| compound | space group | functional | remark | result |
|---|---|---|---|---|
| MgLa2SiO6 | R-3 | SevenNet-l3i5 (machine-learned potential) | - | C11 199.3 GPa; C12 192.1 GPa; C13 95.75 GPa; C33 309.4 GPa; C44 49.07 GPa |
| ZrSiCSn | P3m1 | DFT (PBEsol) | doubtful: the cell is unstable against strain in DFT | C11 145.7 GPa; C12 73.39 GPa; C13 46.95 GPa; C33 277.0 GPa; C44 -343.1 GPa |
| NiAgGaAl | F-43m | SevenNet-l3i5 (machine-learned potential) | - | C11 126.8 GPa; C12 129.0 GPa; C44 30.20 GPa |
| inverse Heusler Co2NiGa | - | DFT (PBEsol) | doubtful: the cell is unstable against strain in DFT | C11 162.2 GPa; C12 226.4 GPa; C44 123.7 GPa |
| CsSrP | R-3m | PET-OMat-S (machine-learned potential) | - | C11 27.63 GPa; C12 12.02 GPa; C13 15.79 GPa; C33 35.98 GPa; C44 8.48 GPa |
| NaCdTeI | R3m | PET-OMAD-S (machine-learned potential) | doubtful: the cell is unstable against strain in DFT | C11 13.82 GPa; C12 46.06 GPa; C13 13.24 GPa; C33 32.90 GPa; C44 -5.45 GPa |
| SrPdF6 | Fm-3m | PET-MAD-S 1.6 (machine-learned potential) | - | C11 130.1 GPa; C12 10.66 GPa; C44 -0.44 GPa |
| NiSiP | F-43m | MACE-MPA-0 (machine-learned potential) | doubtful: the cell is unstable against strain in DFT | C11 140.7 GPa; C12 116.2 GPa; C44 -3.36 GPa |
| Ag4IrCu | I422 | PET-OMat-S (machine-learned potential) | - | C11 110.6 GPa; C12 121.1 GPa; C13 82.98 GPa; C33 165.1 GPa; C44 8.83 GPa |
| Zr6Nb | R-3 | MACE-MPA-0 (machine-learned potential) | - | C11 119.7 GPa; C12 80.44 GPa; C13 67.94 GPa; C33 136.6 GPa; C44 -29.30 GPa |
| MnFe2Sn | Fm-3m | r2SCAN meta-GGA | not the ground state; doubtful | C11 -30.75 GPa; C12 191.7 GPa; C44 -85.10 GPa |
| Lu2NBi | P4/nmm | r2SCAN meta-GGA | - | C11 117.2 GPa; C12 141.7 GPa; C13 26.39 GPa; C33 137.3 GPa; C44 24.35 GPa |